[r²SCAN] Fe6Ga4Si3Ge5 (Amm2): density of states N(E) averaged over approximately EF ± 0.4 eV = 0.386 states/eV per atom, alloy formation enthalpy from the Cmcm parent compounds Fe3Ga2Si4 and Fe3Ga2Ge4 = 33.78 meV/atom